First-principles data

With SevenNet-l3i5 (machine-learned potential), we obtain for Hf$_9$Ta$_2$NbO$_3$ in P-3m1, no. 164 a shear modulus (Hill average) of 41.79 GPa, a Young's modulus (Hill average) of 116.1 GPa, a highest zone-centre vibration of the computed cell of 446.7 cm⁻¹, a Poisson's ratio (Hill average) of 0.389, a longitudinal speed of sound in a polycrystal of 4.140 km/s and a transverse speed of sound in a polycrystal of 1.767 km/s. Calculations on MgGa$_2$Se$_4$ in P-42m, no. 111 with GGA-PBEsol yield a shear modulus (Hill average) of 19.61 GPa, a Young's modulus (Hill average) of 50.66 GPa, an elastic constant C11 of 62.75 GPa, an elastic constant C12 of 45.18 GPa, an elastic constant C13 of 26.82 GPa and an elastic constant C33 of 50.68 GPa.